{"compound": "W3RhB3", "space_group": "Cmcm", "system": "neutral vacant B site (next to 2 B), 42-atom cell, from the pure elements", "method": "PET-OMAD-S (machine-learned potential)", "E_form [eV]": 1.6}
{"compound": "Ba2MgSn6", "space_group": "P-3m1", "system": "(10-10) facet, 12.0 Å film", "method": "GGA-PBEsol", "remark": "doubtful", "N(E) within ~0.2 eV of EF [states/eV per atom]": 0.404}
{"compound": "MoWTl2O8", "space_group": "Immm", "method": "r²SCAN", "N(E) within ~0.4 eV of EF [states/eV per atom]": 0.296, "ΔH_mix relative to MoTlO4 (Cmmm) and WTlO4 (Cmmm) [meV atom⁻¹]": 9.851}
{"compound": "RbCdCrCl6", "space_group": "P312", "method": "HSE", "theoretical largest energy gap near the Fermi level [eV]": 4.178, "theoretical electronic gap between occupied and empty levels [eV]": 4.178, "maximum atom-resolved spin moment [Bohr magnetons]": 2.886}
{"compound": "IrCuAl6", "space_group": "P4/mmm", "system": "neutral Al-on-Ir antisite, 32-atom cell", "method": "HSE", "N(E) within ~0.4 eV of EF [states/eV per atom]": 0.300}
{"compound": "Cu2CdSiSe4", "space_group": "Pmn2_1", "method": "HSE", "a [Å]": 8.044, "cell parameter along the b axis [Å]": 6.866, "unit-cell edge length c [Å]": 6.597}
{"compound": "Si2Te2I", "space_group": "P-1", "system": "atomically thin sheet, 4 layers", "method": "r2SCAN+D3(BJ)", "ionization energy [eV]": 5.0}
{"compound": "NaLi2Sb", "space_group": "Fm-3m", "system": "(110) facet, 16.7 Å film", "method": "r2SCAN+rVV10", "theoretical minimum direct band gap [eV]": 1.248}
{"compound": "Ca4Pt3Ag", "space_group": "R-3m", "system": "neutral Ca-on-Pt antisite (8-fold site), 32-atom cell", "method": "r²SCAN", "N(E) within ~0.4 eV of EF [states/eV per atom]": 0.398}
{"compound": "Ir4Co", "space_group": "R-3m", "method": "GGA-PBEsol", "elastic stiffness constant C13 [GPa]": 167.6, "elastic stiffness constant C33 [GPa]": 670.3, "elastic stiffness constant C44 [GPa]": 190.0, "maximum atom-resolved spin moment [Bohr magnetons]": 1.516, "Hill-averaged Poisson ratio": 0.241, "longitudinal sound velocity vl (polycrystalline) [km s⁻¹]": 5.599}
{"compound": "TiRuRhZn", "system": "thin (110)-oriented layer, about 8 Å thick", "method": "GGA-PBEsol", "WF [eV]": 4.6}
{"compound": "NbAuAl", "space_group": "I4mm", "system": "neutral Au vacancy, 27-atom cell, from the pure elements", "method": "r²SCAN", "E_form [eV]": 1.1}
{"compound": "SrNbO3", "space_group": "R-3c", "method": "r2SCAN+rVV10", "remark": "doubtful", "N(E) within ~0.4 eV of EF [states/eV per atom]": 0.296}
{"compound": "β-MoB2", "space_group": "R-3m", "system": "Sc at the Mo position, 1 in 8", "method": "GGA-PBEsol", "substitutional energy [eV]": -0.6}
{"compound": "RhPd4", "space_group": "R-3m", "system": "(10-11) facet, 9.4 Å film", "method": "r²SCAN", "N(E) within ~0.2 eV of EF [states/eV per atom]": 1.882}
{"compound": "IrNi", "space_group": "I4_1/amd", "system": "(100) facet, 5.4 Å film", "method": "TM", "theoretical band-gap energy [eV]": 0.0}